Calculated properties

hybrid DFT (HSE06) predicts that Au2 Ba1 Si2 (space group I4/mmm) (remark: without LO-TO splitting) has a highest zone-center phonon frequency of 325 cm⁻¹.
DFT (PBEsol) predicts that Be1 Cd3 Te4 (space group I-42m) has a theoretical band gap of 1.17 eV.
PET-OMat-S (machine-learned potential) gives Ni5 Ti1 (space group Cmmm) (remark: without LO-TO splitting) a highest zone-center phonon frequency of 273 cm⁻¹.
MACE-MPA-0 (machine-learned potential) predicts that Mg2 Zn1 Zr2 (space group I4/mmm) has a shear modulus (Hill average) of 29.90 GPa, a Young's modulus (Hill average) of 76.98 GPa, an elastic constant C11 of 93.48 GPa, an elastic constant C12 of 36.25 GPa, an elastic constant C13 of 52.75 GPa and an elastic constant C33 of 72.20 GPa.
DFT (r2SCAN) predicts that HfZr5Ga3N3 (space group Cm) has a formation energy of -1.24 eV per atom.
rSCAN predicts that CdZnAl4O8 (space group F-43m) has a theoretical band gap of 3.94 eV.
optB88-vdW gives MnGaGe (space group P4/nmm) a density of states within about 0.2 eV of the Fermi level of 0.699 states/eV per atom, a spin polarisation near the Fermi level of -37.88 % and a largest spin moment on one atom of 1.868 μB. Experiment gives it an ordered moment of 1.66 μB (Cu2Sb type, for Mn, M(I) site).
r²SCAN+SOC predicts that Pt2 Sc1 Zn1 (space group I4/mmm) (uniaxial strain ∥ [100]: -1.5%) has a density of states within about 0.2 eV of the Fermi level of 0.297 states/eV per atom, a mean Fermi velocity of 7.141 10⁵ m/s, an energy relative to the unstrained cell of 1.482 meV/atom and a uniaxial stress, positive in tension of -1.893 GPa.
DFT (r2SCAN) gives Cu2 Hg1 S2 Se2 Si1 (space group Fmm2) a volume of 20.8 Å³ per atom.
DFT (r2SCAN) gives Al1 Ti3 Zn2 (space group P4/mmm) (remark: without LO-TO splitting) a highest zone-center phonon frequency of 320 cm⁻¹.
N12-SX predicts that ST12 Ge ((001) biaxial strain, ε = +3%) has a theoretical smallest direct gap of 0.565 eV.
DFT (r2SCAN) gives Ag2 In1 Pt1 (space group I-4m2) a density of 12.52 g/cm³, a mean distance to the nearest neighbour of 2.855 Å, a lattice constant a of 4.323 Å, a lattice constant c of 7.458 Å and a mean distance from the Ag site to its 12 nearest neighbours of 2.922 Å.